DFT results

With rev-vdW-DF2, we obtain for AlH<sub>2</sub>(CH<sub>3</sub>O)* on Al-terminated D0₂₃ (tI16) ZrAl<sub>3</sub>(110) a zero-point energy change on adsorption of 0.04 eV, a net Bader charge on the adsorbate of -1.03 e, a work function change on adsorption (one adsorbate per 1.47 nm²) of -0.07 eV and a highest harmonic wavenumber of the adsorbate of 3019 cm-1.